Calculated properties

Compound & Symmetry & System & Method & Remark & Enthalpy of formation [eV/atom] \\
\hline
HfTi4Te10 & P-3m1 & - & r2SCAN+D3(BJ) & - & -0.9 \\
FeTlZn$_3$O$_6$ & R3m & - & GGA-PBEsol & - & -1.2 \\
Cu$_3$CdPd & C2/c & - & GGA-PBEsol & - & -0.1 \\
ScAs$_3$Se$_4$Te$_2$ & Cm & - & PET-OMat-S+D3(BJ) (machine-learned potential) & - & -0.4 \\
V$_2$W$_2$STe$_7$ & P3m1 & - & MACE-MPA-0 (machine-learned potential) & doubtful: it includes the strain energy of another functional's geometry & -0.3 \\
AlScLa$_2$O$_6$ & I4/m & - & N12 & doubtful: it includes the strain energy of another functional's geometry & -3.4 \\
Cu$_5$Nb$_3$ & P4/mmm & - & GGA-PBEsol & - & 0.1 \\
CdBe2S2Se & R3m & - & PET-OMAD-S (machine-learned potential) & - & -0.7 \\
AgGe & P6/mmm & - & SCAN & - & 0.4 \\
BiNa$_2$Cs & Pmmn & - & GGA-PBEsol & - & -0.4 \\
Ni$_2$CuMg$_5$O$_8$ & P4/mmm & - & GGA-PBEsol & doubtful & -2.0 \\
AgCuZnSnSe4 & P1 & - & PET-OMat-S (machine-learned potential) & - & -0.4 \\
BiCs$_6$SbS$_6$ & R3m & - & GGA-PBEsol & - & -0.9 \\
GaNiIrSc & P6$_3$mc & - & r²SCAN & - & -0.7 \\
Sr2LuInTe4 & Imma & C2/m order with 46% unlike pairs & r²SCAN & - & -1.5 \\
W$_2$Nb$_2$CN$_2$ & C2 & C2 order & GGA-PBEsol & - & -0.6 \\
CrNb$_2$Ta$_3$C$_6$ & P3m1 & - & PET-OMat-S (machine-learned potential) & - & -0.5 \\
InCuS & R-3m & - & SG4 & doubtful: it includes the strain energy of another functional's geometry & 0.0 \\
PbZrSn$_2$O$_6$ & P4mm & - & GGA-PBEsol & - & -2.0 \\
Sn$_2$Mn$_2$Lu & I4/mmm & - & MS-PBEl & not the ground state; doubtful: it includes the strain energy of another functional's geometry & -0.1 \\
Sc2Bi2Sb2Te9 & Cm & - & rev-vdW-DF2 & - & -0.5 \\
Ti$_2$U & Fd$\bar{3}$m & - & GGA-PBEsol & - & 0.4 \\
SnFe$_4$Ti$_3$ & P4/mmm & - & GGA-PBEsol & - & -0.3 \\
IrCoNi2Al4 & Fmmm & - & r²SCAN & - & -0.7 \\